the aqueous cleavage of the Si-C bond of Si(OH)3-CH2CH2SiH3 (a cluster model of SiC or SiCO) by OH⁻, 3 further explicit waters, etchant at 1 mol/L, associative path by PBE0-D3(BJ)/SMD//B3LYP-D4 (remark: this method missed its lab check; the change with temperature is unreliable) → log10 of the Eyring rate constant per bond (s⁻¹) at 80 °C and 1 M etchant -9.1
the aqueous cleavage of the Ga-O bond of Ga(OH)2(H2O)-OIn(OH)2(H2O) (a cluster model of an oxide of In, Ga, Zn or Sn, such as IGZO or ITO) by HCl, 3 further explicit waters, etchant at 1 mol/L, its parts already together, a path on which the metal first binds the new group by r²SCAN-D4/SMD//B3LYP-D4 (remark: this method missed its lab check; the change with temperature is unreliable; rough, as its top isn't a saddle; the metal has fewer neighbors than in many solids, so may react far more easily than its film; the metal may hold too few waters; ωB97M-V's barriers on metals are below measured ones; forms with a further bridge, which can be much lower, were left out) → log10 of the reaction rate per bond in 1/s from the Eyring equation at 80 °C with the preassociated etchant complex at 1 M 8.6
aqueous cleavage of the Si-F bond of Si(OSiH3)2(OH)-F (a cluster model of fluorinated SiO2) by water, associative pathway in pure water, 3 extra explicit H2O by ωB97M-V/C-PCM//B3LYP-D4 (remark: this method missed its lab check; the change with temperature is unreliable) → log10 of the per-bond transition state theory rate in s⁻¹ at 80 °C in pure H2O 0.0, log10 of the per-bond transition state theory rate in s⁻¹ at 160 °C in pure H2O 0.6
aqueous cleavage of the Si-O bond of Si(OH)3-OCH3 (a cluster model of deposited SiO2) by F⁻, with 3 extra explicit water molecules and 1 M etchant, via an associative route by r²SCAN-D4/SMD//B3LYP-D4 (remark: this method missed its lab check; the change with temperature is unreliable) → log10 of the Eyring rate constant per bond (s⁻¹) at 80 °C and 1 M etchant 2.4